crystal & symmetry & method & formation energy referenced to the P4/mmm phases of TaRu$_3$Si$_2$ and TaIr$_3$Si$_2$ [meV/atom] \\
\hline
TaIr$_2$RuSi$_2$ & I4mm, No. 107 & OFR2 & -88.34 \\